| Formula | System | Theory | In-Cl internuclear distance [Å] | In-N internuclear distance [Å] | θ_Cl-In-N [degrees] |
|---|---|---|---|---|---|
| gaseous InCl(NH3) | name: amminechloroindium | ωB97X-D3(BJ) | 2.462 | 2.706 | 78 |